| formula | space group | system | theory | result |
|---|---|---|---|---|
| TaCdSe$_{2}$ | P$\bar{6}$m2, no. 187 | - | rev-vdW-DF2 | near-Fermi-level density of states (DOS, window half-width ≈ 0.2 eV) 0.599 states/eV per atom; average electron speed at the Fermi level 4.143 10⁵ m/s; Hill-averaged shear modulus G$_{H}$ 19.18 GPa; VRH Young's modulus 50.22 GPa; elastic constant C$_{11}$ 115.3 GPa; elastic constant C$_{12}$ 27.40 GPa |
| IrAl$_{2}$ | Fm$\bar{3}$m, no. 225 | - | GGA-PBEsol | near-Fermi-level density of states (DOS, window half-width ≈ 0.2 eV) 0.419 states/eV per atom; average electron speed at the Fermi level 8.474 10⁵ m/s |
| β-Ni$_{3}$Sb | - | - | GGA-PBE | near-Fermi-level density of states (DOS, window half-width ≈ 0.2 eV) 0.687 states/eV per atom; average electron speed at the Fermi level 5.035 10⁵ m/s |
| Cu$_{3}$Si | Fm$\bar{3}$m, no. 225 | - | GGA-PBEsol | near-Fermi-level density of states (DOS, window half-width ≈ 0.2 eV) 0.221 states/eV per atom; average electron speed at the Fermi level 10.98 10⁵ m/s |
| SiTi | I$\bar{4}$m2, no. 119 | in the SiSn lattice | GGA-PBEsol | near-Fermi-level density of states (DOS, window half-width ≈ 0.2 eV) 0.548 states/eV per atom; average electron speed at the Fermi level 2.986 10⁵ m/s |
| ReMoO$_{6}$ | P4/mmm, no. 123 | - | r²SCAN | near-Fermi-level density of states (DOS, window half-width ≈ 0.2 eV) 0.159 states/eV per atom |
| hexagonal VSi$_{2}$ | - | - | revTPSS | near-Fermi-level density of states (DOS, window half-width ≈ 0.2 eV) 0.571 states/eV per atom |
| Cu$_{2}$AuSn | Fm$\bar{3}$m, no. 225 | - | GGA-PBE | near-Fermi-level density of states (DOS, window half-width ≈ 0.2 eV) 0.274 states/eV per atom; average electron speed at the Fermi level 10.62 10⁵ m/s |